formula & space group & case & theory & remark & ²⁹Si a_iso [MHz] & anisotropic ²⁹Si hyperfine constant b (A∥ = a + 2b) [MHz] \\
\hline
quartz (silicon dioxide) & P3₂21 & copper interstitial next to a substitutional carbon impurity at the oxygen site (Cuᵢ–C_O), charge 0, spin 1/2, about C1 symmetry, nucleus: Si with 3 O at 1.63 to 1.65 Å and 1 C at 1.76 Å, 1.76 Å from the atom with the most spin, mean of 2 alike & PBEsol on HSE06 geometries & the isotropic part lacks core polarization & 28.5 & -2.57 \\